Calculated properties

| crystal | space group | system | functional | remark | result |
|---|---|---|---|---|---|
| Y2CdAg | Fm-3m | - | LDA+SOC | - | average DOS within approximately ±0.4 eV of the Fermi level 1.000 states/eV per atom |
| LaAg2Al2 | No. 139 | - | HSE | - | average DOS within approximately ±0.4 eV of the Fermi level 0.487 states/eV per atom |
| ZrTaSeTe3 | No. 156 | - | HSE06+D3(BJ) | - | average DOS within approximately ±0.4 eV of the Fermi level 0.338 states/eV per atom |
| Sc3GeS2 | No. 71 | - | HSE12+SOC | - | computed band gap 0.00 eV |
| ordered Na2Si0.5Ge0.5O3 | No. 8 | 1 + 1 superlattice | GGA-PBEsol | - | average electron effective mass 0.45 m0 |
| Zr2InAl | Cmmm | - | r2SCAN+rVV10 | doubtful: it includes the strain energy of another functional's geometry | enthalpy of formation -0.45 eV atom⁻¹ |
| FeCo2Ir2ZnGa2 | No. 123 | 2 + 2 superlattice | HISS | - | average DOS within approximately ±0.4 eV of the Fermi level 0.320 states/eV per atom; spin polarization near EF -38.57 %; highest spin magnetic moment among all atomic sites 3.445 μB |
| TaFe2Ni2Zn | P-4m2 | 2 + 2 superlattice | HSE | - | average DOS within approximately ±0.4 eV of the Fermi level 0.384 states/eV per atom; spin polarization near EF 11.22 %; highest spin magnetic moment among all atomic sites 2.833 μB |
| ordered Zr1.5Ti1.5Sn | No. 187 | 1 + 1 superlattice | optB88-vdW | - | average DOS within approximately ±0.4 eV of the Fermi level 1.188 states/eV per atom |
| LaTaFeSn2 | No. 67 | 1 + 1 superlattice | SevenNet-l3i5 (machine-learned potential) | - | volume per atom 22.6 Å³ per atom |
| ordered MnCoSi0.5Ge0.5 | No. 187 | 1 + 1 superlattice | HSE | - | computed band gap 0.00 eV |
| RbCuC2 | No. 131 | - | HSE | - | median energy of optical excitations 7.407 eV |
| Sc3PS2 | Immm | - | GGA-PBEsol | - | average DOS within approximately ±0.4 eV of the Fermi level 0.414 states/eV per atom |
| BaPt2BiSb | No. 11 | - | mBEEF | - | average DOS within approximately ±0.4 eV of the Fermi level 0.511 states/eV per atom |
| Nb2Mo2C3 | R-3m | 2 + 2 superlattice | DFT-LDA | - | enthalpy of formation -0.23 eV atom⁻¹ |
| ordered Li0.5Na0.5TaSe3 | No. 38 | - | GGA-PBEsol | - | hole effective mass mh* harmonically averaged over directions 0.693 m0 |
| AgFeCl3I | No. 1 | - | DD-RSH-CAM | - | computed band gap 4.00 eV |
| ZnInPO | No. 26 | - | r²SCAN | - | volume per atom 17.8 Å³ per atom |
| NiAuSn4 | No. 123 | - | BEEF-vdW | doubtful: it includes the strain energy of another functional's geometry | enthalpy of formation -0.07 eV atom⁻¹ |
| ScNiZn | Imma | - | WC | - | average DOS within approximately ±0.4 eV of the Fermi level 0.797 states/eV per atom |
| KBiSTe | No. 11 | - | MACE-MPA-0 (machine-learned potential) | - | Hill-averaged shear modulus GH 15.56 GPa; Hill-averaged Young's modulus 38.95 GPa; νH 0.251; polycrystalline longitudinal sound velocity 2.999 km/s; transverse acoustic velocity vT in polycrystalline form 1.729 km/s; Debye temperature from elastic constants 179.1 K |
| TaTi | No. 187 | 3 + 3 superlattice | vdW-DF3-opt1 | - | computed band gap 0.00 eV |
| AuIn2Sn2Sb | No. 10 | 1 + 1 superlattice | r²SCAN | - | density 7.836 g cm⁻³; mean nearest-neighbour (NN) spacing 2.926 Å; unit cell dimension a 7.966 Å; b 4.513 Å; c-axis lattice parameter 9.606 Å; β angle of the conventional unit cell 105.3 degrees |
| A15 Mo3Pt | No. 223 | - | HSE | - | average DOS within approximately ±0.4 eV of the Fermi level 0.742 states/eV per atom |